First-principles data

hexagonal YPt<sub>3</sub>Al<sub>2</sub> [P6<sub>3</sub>/mmc], (0001) facet
functional: r2SCAN meta-GGA
remark: on the Y side of (0001), next to Y
adsorption energy ΔE<sub>ads</sub> of H<sub>2</sub>S dissociated into neighboring fragments, calculated with r2SCAN: -3.28 eV

orthorhombic Mo<sub>4</sub>N<sub>3</sub> [Imm2], (011) facet
functional: RPBE
ΔE_O (RPBE): -1.78 eV

CsCl-type osmium monosilicide, (110) facet
functional: r2SCAN meta-GGA
vacuum work function: 5.11 eV

tetragonal gadolinium ditelluride [P4/nmm]
functional: r2SCAN meta-GGA
remark: the magnetic order is undecided
magnetic moment per atom: 0.00 μB per atom